Q: What does r2SCAN + T-matrix and Boltzmann transport give for La_C in 4H-carborundum in P6₃mc, no. 186 (4H, La displaced from the h C lattice site, +2 charge state, 1 unpaired electron, no free-carrier scattering, directional average) (remark: this method missed its lab check on dopants that give free carriers; the defect's scattering is probably a little low; leaves out scattering by the defect's spin or reorientation; rough, as it's largely extrapolated to long waves)?
A: The κ_ph (T = 300 K, n_def = 1 × 10²¹ cm⁻³) is 35.4 W/m·K.